Simulation summary

With r2SCAN meta-GGA, we obtain for CsKNH5 (Cm) (remark: doubtful: the cell and its end members may not have kept one structure) a mixing enthalpy with respect to Cm Cs2NH5 and Cm K2NH5 of 7.381 meV/atom.